First-principles data

- MgScAlO4 (Imma, no. 74): OFR2 energy of mixing from MgAl2O4 and MgSc2O4 in the Fd-3m structure 49.83 meV/atom